DFT results

Task: estimate the r²SCAN shifted to the HSE06 gap result for SrAgCuSe$_{2}$ (C2/m).
Answer: n(589 nm) at 11° from the a axis 2.87, n (E ∥ b, λ = 589 nm) 3.09 and n at 589 nm along the indicatrix axis 40° from the crystallographic c axis 3.08

Q: What does r²SCAN+rVV10 shifted to the HSE06 gap give for C18H14ClP (P-1)?
A: The n at 589 nm along the indicatrix axis 17° from the crystallographic c axis is 1.82, the n(589 nm) at 29° from the a axis is 1.92 and the refractive index for 589 nm light polarised at an angle of 25° to the b-axis is 1.98.

Q: What does r²SCAN shifted to the HSE06 gap give for Tl$_{2}$PtNp$_{3}$O$_{12}$ (R$\bar{3}$m)?
A: The refractive index at 589 nm (E ⊥ c) is 2.41 and the n$_{c}$(589 nm) is 2.51.

Task: estimate the r²SCAN+rVV10 shifted to the HSE06 gap result for C$_{16}$H$_{13}$IN$_{2}$S (P$\bar{1}$).
Answer: n(589 nm) at 16° from the a axis 1.66, n at 589 nm along the indicatrix axis 38° from the crystallographic c axis 2.04 and refractive index for 589 nm light polarised at an angle of 57° to the b-axis 2.16

Q: What does r²SCAN shifted to the HSE06 gap give for calcium metasilicate (P2$_{1}$/c)?
A: The n(589 nm) at 37° from the a axis is 1.68, the n (E ∥ b, λ = 589 nm) is 1.69 and the n at 589 nm along the indicatrix axis 11° from the crystallographic c axis is 1.69.
As measured, CaSiO3 (pseudowollastonite, C2/c) has a refractive index of 1.61 (at 589 nm, in the basal plane).

Q: What does r²SCAN+rVV10 shifted to the HSE06 gap give for InSb$_{3}$Se$_{6}$ (P2$_{1}$/m)?
A: The n at 589 nm along the indicatrix axis 42° from the crystallographic c axis is 3.86, the n(589 nm) at 41° from the a axis is 4.34 and the n (E ∥ b, λ = 589 nm) is 4.67.

Q: What does r²SCAN shifted to the HSE06 gap give for Cd$_{2}$ScNbO$_{6}$ (P2$_{1}$/c)?
A: The n at 589 nm along the indicatrix axis 54° from the crystallographic c axis is 2.25, the n (E ∥ b, λ = 589 nm) is 2.28 and the n(589 nm) at 19° from the a axis is 2.29.

Q: What does r²SCAN shifted to the HSE06 gap give for AuHfF6 (I4/mmm)?
A: The refractive index at 589 nm (E ⊥ c) is 1.66 and the n$_{c}$(589 nm) is 1.50.

Task: estimate the r²SCAN+U shifted to the HSE06 gap result for SrCo(PO$_{4}$)$_{2}$ (P$\bar{1}$).
Answer: n at 589 nm along the indicatrix axis 51° from the crystallographic c axis 1.39, n at 589 nm along the indicatrix axis 42° from the crystallographic c axis 2.13 and n(589 nm) at 32° from the a axis 1.89

Q: What does r²SCAN shifted to the HSE06 gap give for Ac$_{3}$CuAl$_{2}$O$_{9}$ (P$\bar{3}$m1)?
A: The refractive index at 589 nm (E ⊥ c) is 2.54 and the n$_{c}$(589 nm) is 2.44.

Q: What does r²SCAN+rVV10 shifted to the HSE06 gap give for YZn$_{3}$Sb$_{3}$ (P6$_{3}$/mmc)?
A: The refractive index at 589 nm (E ⊥ c) is 4.91 and the n$_{c}$(589 nm) is 5.16.

Q: What does r²SCAN shifted to the HSE06 gap give for Ti$_{3}$O$_{5}$(SeO$_{3}$) (P1)?
A: The n(589 nm) at 39° from the a axis is 2.07, the refractive index for 589 nm light polarised at an angle of 17° to the b-axis is 2.25 and the n at 589 nm along the indicatrix axis 32° from the crystallographic c axis is 2.28.

Q: What does r²SCAN+rVV10 shifted to the HSE06 gap give for Nb$_{2}$F$_{13}$ (P$\bar{1}$)?
A: The n(589 nm) at 31° from the a axis is 1.56, the refractive index for 589 nm light polarised at an angle of 50° to the b-axis is 1.63 and the n at 589 nm along the indicatrix axis 31° from the crystallographic c axis is 1.92.

Q: What does r²SCAN shifted to the HSE06 gap give for LaAcPa$_{2}$O$_{8}$ (I$\bar{4}$m2)?
A: The refractive index at 589 nm (E ⊥ c) is 2.21 and the n$_{c}$(589 nm) is 2.23.

Q: What does r²SCAN shifted to the HSE06 gap give for BaRh$_{2}$Si$_{9}$ (C2/c)?
A: The n (E ∥ b, λ = 589 nm) is 6.19, the n at 589 nm along the indicatrix axis 13° from the crystallographic c axis is 5.09 and the n(589 nm) at 14° from the a axis is 5.40.

Q: What does r²SCAN+rVV10 shifted to the HSE06 gap give for Ag$_{2}$ZnSiTe$_{4}$ (I$\bar{4}$2m)?
A: The refractive index at 589 nm (E ⊥ c) is 2.98 and the n$_{c}$(589 nm) is 3.60.